Formula & Symmetry & Theory & Remark & Result \\
\hline
V2FeNiIr2Al2 & P-4m2, No. 115 & r2SCAN meta-GGA & - & plasma frequency 2.65 eV; root mean square (RMS) electron velocity on the Fermi surface 2.23 ×10⁵ m/s; ρ_0λ product 17.5 ×10⁻¹⁶ Ω m²; smallest principal plasma frequency 2.35 eV; largest intraband plasma frequency 3.15 eV; resistivity–mean free path product along the best axis 12.4 ×10⁻¹⁶ Ω m² \\
Mg2Pd3Au4 & C2/m & r2SCAN meta-GGA & - & shear elastic modulus 40.3 GPa; E 110 GPa; Poisson's coefficient ν 0.37; D_calc 13 g cm⁻³; bulk modulus B 138 GPa; A_U 0.84 \\
Sr2SnSbS5 & Cmc21, No. 36 & r²SCAN+rVV10 & - & Sn–S nearest-neighbor distance 2.43 Å; Sb–S nearest-neighbor distance 2.46 Å; Sr–S nearest-neighbor distance 3.00 Å \\
TiCrRhZn & F-43m, No. 216 & r2SCAN meta-GGA & - & magnetisation μ_0M 0.62 T; spin polarization at the Fermi level 100 % \\
La5Ga4Al & P4/mmm & r2SCAN meta-GGA & - & wavelength of the reflectance dip 620 nm; reflectance at the local minimum of the reflection spectrum 57 % \\
CaIr2 & P63/mmc & r2SCAN meta-GGA & - & reflectance (λ = 450 nm) 62 %; reflectance (λ = 550 nm) 63 %; reflectance (λ = 633 nm) 63 %; reflectance (λ = 650 nm) 64 % \\
Ce2UOs3 & R-3m & r2SCAN meta-GGA & - & Bader volume averaged over Ce sites 18.6 Å³; Bader volume averaged over U sites 18.7 Å³; Bader volume averaged over Os sites 20.8 Å³ \\
Tl2HgVCl6 & I4/m, No. 87 & r²SCAN+U+rVV10 & - & m_e* 0.72 m_e \\
Na2LiF3 & Immm, No. 71 & r2SCAN meta-GGA & - & m*_DOS (electrons) 0.63 m_e; effective density of states in the conduction band at room temperature 1.3e+19 per cm³; energy separation to the next conduction band 4.79 eV; effective mass of a hole (m*_h) 6.0 m_e; hole density-of-states effective mass 7.7 m_e; N_V (300 K) 5.4e+20 per cm³ \\
YPd2Zn4 & P42/mnm, No. 136 & r2SCAN meta-GGA & - & hyperbolic spectral bandwidth Δ(ħω) 0.00 eV; mean imaginary part of the interband dielectric function from 800 to 2500 nm 38 \\
CaRuPdGe2 & I-4m2, No. 119 & r2SCAN meta-GGA & - & shear elastic modulus 60.3 GPa; E 153 GPa; Poisson's coefficient ν 0.27; D_calc 7.18 g cm⁻³; bulk modulus B 108 GPa; A_U 0.19 \\
Y2FeRu3 & R-3m, No. 166 & r2SCAN meta-GGA & - & main component V_zz of the EFG tensor at Y 0.26 ×10²¹ V/m²; η of the EFG at Y 0.00; main component V_zz of the EFG tensor at Fe -3.05 ×10²¹ V/m²; η of the EFG at Fe 0.00; main component V_zz of the EFG tensor at Ru 3.41 ×10²¹ V/m²; η of the EFG at Ru 0.63 \\
HfZrAl2 & Amm2 & r2SCAN meta-GGA & - & main component V_zz of the EFG tensor at Hf -20.4 ×10²¹ V/m²; η of the EFG at Hf 0.49; abs(C_Q) for Hf 1659 MHz; position of the highest-frequency peak in the hafnium NQR spectrum 347 MHz; main component V_zz of the EFG tensor at Zr -9.35 ×10²¹ V/m²; η of the EFG at Zr 0.55 \\
Ba3In2 & P43212, No. 96 & r2SCAN meta-GGA & - & main component V_zz of the EFG tensor at In 4.77 ×10²¹ V/m²; η of the EFG at In 0.88; abs(C_Q) for In 89.0 MHz; position of the highest-frequency peak in the indium NQR spectrum 13.9 MHz \\
Zn2Sn & Imm2, No. 44 & r2SCAN meta-GGA & metallic, and in good metals electrons carry most of the heat & Pugh ratio (K/G) 2.30; P-wave velocity V_P 3.81 km s⁻¹; S-wave velocity V_S 2.00 km s⁻¹; Debye-averaged speed of sound 2.24 km s⁻¹; Debye temp. 247 K; theoretical minimum κ_L 0.60 W m-1 K-1 \\
K3Mn2Cl2F5 & I4/mmm & r²SCAN+U & - & main component V_zz of the EFG tensor at Mn -0.57 ×10²¹ V/m²; η of the EFG at Mn 0.00; abs(C_Q) for Mn 4.53 MHz; position of the highest-frequency peak in the manganese NQR spectrum 1.36 MHz; main component V_zz of the EFG tensor at Cl 5.07 ×10²¹ V/m²; η of the EFG at Cl 0.00 \\